Simulation summary

## M'-GdTaO4(11-1) on a monoclinic HfO2(11-1) substrate
r²SCAN+rVV10 results
interfacial work of separation: 2.09 J/m2
shortest interatomic distance across the interface: 1.93 Å
interface dipole barrier: -0.301 eV